Task: estimate the DD-r²SCAN result for Sn on Zn's site next to a vacancy of O in wurtzite ZnO in P63mc (in its lowest form at each charge) (remark: not checked against measurements).
Answer: lowest principal value of the elastic dipole (positive if it expands the crystal) (charge +2, Fermi level at the valence band top) 8.1 eV, middle principal value of the elastic dipole (positive if it expands the crystal) (charge +2, Fermi level at the valence band top) 10.3 eV and highest principal value of the elastic dipole (positive if it expands the crystal) (charge +2, Fermi level at the valence band top) 10.8 eV

Q: What does HSE06 ΔSCF on r²SCAN+rVV10 geometries give for a C atom (bonded to 3 H and N; one of 2 alike) of intact adsorbed SiMe3(NMe2) on bare zinc-blende ZnS(110) (adsorbed at an areal density of 0.82/nm²) (remark: not checked against measurements)?
A: The core-level C 1s binding-energy shift (relative to C bonded to 3 H and N in gaseous SiMe3(NMe2)) is -0.22 eV.

Task: estimate the LC-ωPBE-D3(BJ)/SMD//B3LYP-D4 result for NH2O⁻-induced splitting of SiH(GeH3)(OH)-GeH3 (SiGe model cluster) at its Si–Ge bond under aqueous conditions (3 extra explicit H2O, [etchant] = 1 M, associative pathway) (remark: this method missed its lab check; the change with temperature is unreliable; ωB97M-V's barriers for Ge and SiGe are far above those from measured etch rates).
Answer: log10 of the Eyring rate per bond in s⁻¹ (80 °C, 1 mol/L of etchant) 6.7

Q: What does PBEsol on rescaled r²SCAN geometries give for a suspended (110)-oriented film, 4.09 nm in thickness, of tetragonal tungsten disilicide in I4/mmm (18-layer slab at 300 K, current in the [1-10] direction) (remark: not checked against measurements)?
A: The ballistic conductance per width (Fermi level shifted by -0.2 eV) is 12.1 G₀/nm, the ballistic conductance per width (Fermi level shifted by -0.1 eV) is 11.6 G₀/nm, the ballistic conductance per width (Fermi level shifted by +0.1 eV) is 13.8 G₀/nm and the ballistic conductance per width (Fermi level shifted by +0.2 eV) is 13.1 G₀/nm.